Computed values

We ran r2SCAN on SrLu2O4 [I41/amd] and found that its computed largest gap near EF is 3.762 eV and its computed E_LUMO − E_HOMO is 3.762 eV.
We ran MACE-MPA-0 (machine-learned potential) on ordered Ga0.6Al0.4P0.8Sb0.2 [R3m] and found that its volume per atom is 22.3 Å3/atom.
When ordered VNi4Al0.5Ga0.5 [P-1] is calculated with PET-OMat-S (machine-learned potential), the shear modulus (VRH average) is 68.52 GPa, the E_Hill is 182.7 GPa, the highest Γ-point phonon frequency of the simulation cell is 376.1 1/cm, the energy of mixing ΔE_mix (reference states: VNi4Al and VNi4Ga, both in space group C2/m) is -1.232 meV atom⁻¹, the Poisson's ratio (Voigt–Reuss–Hill average) is 0.334 and the longitudinal sound velocity vl (polycrystalline) is 5.853 km/s.
When LaOsGe3 [I4mm] is calculated with revTPSS, the near-Fermi-level density of states (DOS, window half-width ≈ 0.4 eV) is 0.360 states/eV per atom.
When GeS2 [I-42d] is calculated with HSE12s, the computed largest gap near EF is 3.796 eV and the computed E_LUMO − E_HOMO is 3.796 eV. Experiment gives GeS2 (amorphous) an optical gap of 3.2 eV (298 K, approximate).
We ran r2SCAN on the K_Sr defect in SnPt3Sr2 [R-3m] (sublattice concentration 1/8) and found that its near-Fermi-level density of states (DOS, window half-width ≈ 0.4 eV) is 0.406 states/eV per atom.
We ran BEEF-vdW on VZnO3 [Cmcm] (remark: doubtful: it includes the strain energy of another functional's geometry) and found that its formation energy is -2.02 eV atom⁻¹.
When ZnNi3Ta2 [P63/mmc] is calculated with PBEsol, the volume per atom is 12.9 Å3/atom.